methylated a-SiO2 (SiOCH model) with 2.8 Si-CH3 and 1.4 OH per nm², H2 adsorbed on a full inhibitor layer of HCOOH (bound by HCOOH + OH* → CHO2* + H2O; 1.4 per nm²), supercell area of 1.45 nm²
functional: r2SCAN+rVV10
remark: this method missed its lab check on layers' densities and losses; one patch of a glass that a learned potential made; the slab may have a lower form
adsorption energy for molecular (undissociated) adsorption, negative if favourable: -0.07 eV